Within PBE, rhombohedral Al<sub>4</sub>P<sub>3</sub>Sb (R3m) (-2% uniaxial strain parallel to [0001]) is found to have a computed band gap of 0.21 eV. Within PBE, tetragonal In<sub>2</sub>GaPAs<sub>2</sub> (I-4m2) (remark: doubtful) is found to have an elastic constant C44 of 39.36 GPa, a Poisson's ratio (Hill average) of 0.274, a Vickers hardness (empirical estimate) of 4.456 GPa, a longitudinal speed of sound in a polycrystal of 4.351 km/s, a transverse speed of sound in a polycrystal of 2.429 km/s and an elastic Debye temperature of 269.8 K. Within LDA, an atomically thin sheet of Sn<sub>2</sub>Ge<sub>2</sub>SeTe<sub>3</sub> (ε<sub>biax</sub> = -0.8% in plane) (remark: doubtful: the gap is so narrow that the bands may be inverted) is found to have a hole mass (harmonic mean over directions) of 0.086 m_e. PbSrHfZrO6 (F-43m) was studied in PBE, where its electron effective mass equals 0.38 m_e. Within PBEsol, cubic potassium fluoride (KF) (Fm-3m) is found to have an electron effective mass of 0.54 m_e. Within PBE, Ti2PtPdSi4 (Pm) (+2% uniaxial strain along [010], other dimensions held) is found to have a density of states within about 0.2 eV of the Fermi level of 0.448 states/eV per atom, an energy relative to the unstrained cell of 3.100 meV/atom and a uniaxial stress, positive in tension of 3.496 GPa. LaRu2P2 (I4/mmm) was studied in r²SCAN (remark: doubtful: it includes the strain energy of another functional's geometry), where its formation energy equals -1.14 eV/atom. Within PBEsol, an atomically thin sheet of GeSSe (remark: doubtful) is found to have a work function of 5.55 eV. Within PBE, orthorhombic WMoN<sub>2</sub> (Imm2) (+1% uniaxial strain parallel to [100]) is found to have a volume of 10.3 Å³/atom. Within MACE-MPA-0 (machine-learned potential), orthorhombic Fe<sub>2</sub>PtNi (Cmmm) (-3% (010) biaxial strain) is found to have an energy relative to the unstrained cell of 18.25 meV/atom and a mean in-plane stress, positive in tension of -8.325 GPa. Within PBEsol, monoclinic InGaN<sub>2</sub> (Cm) ([100], [010] shear strain component = +1.8%) is found to have an electron effective mass of 0.06 m_e. An atomically thin sheet of boron nitride (BN) (ε<sub>biax</sub> = +2% in plane) was studied in HSE06@PBE, where its computed smallest direct gap equals 5.976 eV. CsNaCl2 (Cmcm) was studied in PBEsol, where its static dielectric constant equals 6.6. Within vdW-DF-C09, 1T-PtSe2 (P-3m1) (remark: without LO-TO splitting) is found to have a highest zone-center phonon of 219 cm-1. Within PBEsol, cubic Ti<sub>4</sub>PdPt<sub>3</sub>Ge<sub>4</sub> (P-43m) is found to have a bulk modulus of 163 GPa. Within r²SCAN, ScGaN2 (P3m1) is found to have an electron effective mass of 0.27 m_e.